DFT results

Formula; Case; Method; Remark; Result
a-GaZnO (Ga:Zn = 5:1); "Ga atom (bonded to 5 O; 3.93 Å from the defect) at an O vacancy (charge 0; the missing O was bonded to 3 Ga; nearest metals Ga at 1.5 Å, Ga at 1.7 Å, Ga at 2.4 Å, Ga at 3.1 Å and Ga at 3.4 Å)"; r2SCAN meta-GGA; "such values missed their lab check; a learned potential made the glass"; "⁷¹Ga QCC (C_Q) -27.5 MHz; asymmetry η_Q of the quadrupole coupling tensor 0.10"
amorphous Ga2O3; "Ga atom (bonded to 4 O; 3.92 Å from the defect) at an O vacancy (charge 0; the missing O was bonded to 3 Ga; nearest metals Ga at 1.4 Å, Ga at 1.5 Å, Ga at 2.8 Å, Ga at 3.2 Å and Ga at 3.3 Å)"; HSE06 on r²SCAN geometries; "such values missed their lab check; a learned potential made the glass"; ⁷¹Ga QCC (C_Q) 15.8 MHz